Simulation summary

| Compound | Functional | Remark | ρ [g/cm³] | Tensile modulus [GPa] | ⟨CN_cation⟩ | Mean bond distance [Å] | E$_{form}$ [eV atom⁻¹] |
|---|---|---|---|---|---|---|---|
| Si$_{0.89}$Al$_{0.11}$O$_{1.694}$N$_{0.168}$ glass | r²SCAN+rVV10 | a learned potential made the glass | 2.324 | 78.9 | 3.97 | 1.646 | -2.76 |
| 56HfO$_{2}$·31TiO$_{2}$·13SiO$_{2}$ glass | r²SCAN+rVV10 | a learned potential made the glass | 6.829 | 126 | 5.79 | 2.012 | -3.48 |